CoAlCr4S8 (F-43m, No. 216) by r2SCAN and HSE06 (remark: signs depend on the cell's orientation) => piezoelectric modulus d14 -3.4 pC/N
YBi3V4O16 (C222, No. 21) by DFT (r2SCAN) (remark: signs depend on the cell's orientation) => piezoelectric modulus d14 -2.2 pC/N, piezoelectric modulus d25 4.6 pC/N, piezoelectric modulus d36 2.6 pC/N
MgInGaSe4 (I-4, No. 82) by r2SCAN+rVV10 and r2SCAN (remark: signs depend on the cell's orientation) => piezoelectric modulus d14 -7.0 pC/N, piezoelectric modulus d15 1.3 pC/N, piezoelectric modulus d31 0.8 pC/N, piezoelectric modulus d36 -10.4 pC/N
BaPbGeO4 (P212121, No. 19) by DFT (r2SCAN) (remark: signs depend on the cell's orientation) => piezoelectric modulus d14 2.5 pC/N, piezoelectric modulus d25 0.1 pC/N, piezoelectric modulus d36 5.8 pC/N
SrZrTeO6 (P312, No. 149) by DFT (r2SCAN) (remark: signs depend on the cell's orientation) => piezoelectric modulus d14 2.3 pC/N, piezoelectric modulus d22 2.3 pC/N
Bi2FeCrO6 (R3) by r2SCAN+U and HSE06 (remark: signs depend on the cell's orientation) => piezoelectric modulus d11 -6.9 pC/N, piezoelectric modulus d14 1.8 pC/N, piezoelectric modulus d15 64.5 pC/N, piezoelectric modulus d22 20.9 pC/N, piezoelectric modulus d31 3.3 pC/N, piezoelectric modulus d33 17.7 pC/N
Zn3MnS4 (P3m1, No. 156) by r2SCAN and HSE06 (remark: signs depend on the cell's orientation) => piezoelectric modulus d15 4.9 pC/N, piezoelectric modulus d22 -0.3 pC/N, piezoelectric modulus d31 1.4 pC/N, piezoelectric modulus d33 -2.2 pC/N
Pb3GeO5 (P21, No. 4) by DFT (r2SCAN) (remark: signs depend on the cell's orientation) => piezoelectric modulus d14 -3.0 pC/N, piezoelectric modulus d16 -5.1 pC/N, piezoelectric modulus d21 0.0 pC/N, piezoelectric modulus d22 -9.6 pC/N, piezoelectric modulus d23 2.7 pC/N, piezoelectric modulus d25 1.9 pC/N
PtP2S6 (C2, No. 5) by r2SCAN+rVV10 and r2SCAN (remark: signs depend on the cell's orientation) => piezoelectric modulus d14 -1.8 pC/N, piezoelectric modulus d16 -4.7 pC/N, piezoelectric modulus d21 -2.3 pC/N, piezoelectric modulus d22 2.3 pC/N, piezoelectric modulus d23 0.4 pC/N, piezoelectric modulus d25 -2.0 pC/N
Co2VO3(PO4) (Cm, No. 8) by r2SCAN+U and HSE06 (remark: signs depend on the cell's orientation) => piezoelectric modulus d11 15.5 pC/N, piezoelectric modulus d12 -3.9 pC/N, piezoelectric modulus d13 -4.8 pC/N, piezoelectric modulus d15 -21.0 pC/N, piezoelectric modulus d24 3.7 pC/N, piezoelectric modulus d26 13.1 pC/N
FeV2Se4 (Cm, No. 8) by r2SCAN+U and HSE06 (remark: signs depend on the cell's orientation) => piezoelectric modulus d11 -4.2 pC/N, piezoelectric modulus d12 -0.2 pC/N, piezoelectric modulus d13 0.6 pC/N, piezoelectric modulus d14 2.5 pC/N, piezoelectric modulus d15 -7.0 pC/N, piezoelectric modulus d16 -9.2 pC/N
Nb2Ru3Sn2 (R3m) by DFT (r2SCAN) (remark: signs depend on the cell's orientation) => piezoelectric modulus d15 4.6 pC/N, piezoelectric modulus d22 7.6 pC/N, piezoelectric modulus d31 2.1 pC/N, piezoelectric modulus d33 -3.8 pC/N